N8 Na1 Si4 Ta2 (space group No. 58), (010) facet by DFT-r2SCAN → work function Φ 1.97 eV
HfO2 (space group Pa-3) by DFT-r2SCAN → total magnetic moment per atom 0.00 μB/atom
Mg1 O6 Tb2 Zr1 (space group No. 14) by r²SCANh (remark: 4f moments left out) → total magnetic moment per atom 0.00 μB/atom
Al1 Li1 Mg2 N4 Sr2 (space group No. 1) by DFT-r2SCAN → bulk modulus K 100 GPa
Ba11Ga9C60 (space group Cm) by r²SCAN+rVV10 → calculated electronic band gap 0.00 eV
Ra3Ba4O2(O2)5 (space group I4/mmm) by DFT-HSE06 → total magnetic moment per atom 0.00 μB/atom
K3 O5 W1 (space group No. 129) by r²SCAN+U → total magnetic moment per atom 0.00 μB/atom
La3 O6 Ti1 (space group No. 36) by r²SCAN+U+rVV10 → calculated E_g^dir 0.99 eV
Hg4 S1 Se3 (space group No. 121) by r²SCAN+rVV10 → E_f -0.22 eV per atom
Cu8 Ge3 (space group No. 12) by DFT-r2SCAN → atomic volume 12.6 Å³/atom
Ba9 Ca3 Fe8 La4 O30 (space group No. 1), (110) facet by r²SCAN+U → surface formation energy 1.02 J/m^2
RhPd4Ga2Ge (space group Pbam) by r²SCAN+rVV10 → E_f -0.57 eV per atom
NbAs2 (space group C2/m) by DFT-r2SCAN → bulk modulus K 135 GPa
Bi1 Pd4 Pt4 S1 (space group No. 139) by DFT-r2SCAN → bulk modulus K 79 GPa
Ge2 O6 Si1 (space group No. 136) by TASK → calculated direct–fundamental bandgap difference (TASK) 0.00 eV
K1 S4 Si1 Sr4 (space group No. 50), neutral vacancy on the S sublattice by DFT-r2SCAN → change in total cell magnetization due to one vacancy 0.00 μ_B
As6 Ba9 O25 (space group No. 1) by r²SCAN+rVV10 → total magnetic moment per atom 0.00 μB/atom
Nb1 O6 Ti1 Y1 (space group No. 14) by DFT-r2SCAN → total magnetic moment per atom 0.00 μB/atom
S3 Se1 Sn1 Sr3 (space group No. 8) by DFT-r2SCAN → E_f -1.95 eV per atom
Ca7 Ge1 La16 O48 Sn8 (space group No. 146) by DFT-HSE06 → calculated density 6.21 g/cm³, decomposition energy ΔE_d (compound minus competing phases) 67 meV atom⁻¹
Ac1 Cs1 O7 Ta2 (space group No. 123) by DFT-HSE06 → calculated E_g^dir 4.17 eV, calculated band gap in the presence of spin-orbit coupling 3.87 eV
HfTi3C3N (space group P21/m) by DFT-r2SCAN → atomic volume 10.6 Å³/atom
Cu16 S16 Si7 Te16 Ti1 Zn8 (space group No. 3) by r²SCAN with spin-orbit coupling → r2SCAN spin splitting at the conduction band minimum 0.000 meV, linear spin-splitting coefficient at the conduction band minimum (r2SCAN) 0.02 eV Å, proportion of Rashba-type spin texture at the CB edge calculated with r²SCAN 0.00 %, valley splitting at the valence band maximum (r2SCAN) 0.000 meV
CsHf12RhZn3Bi4 (space group Amm2) by r²SCAN+rVV10 → bulk modulus K 64 GPa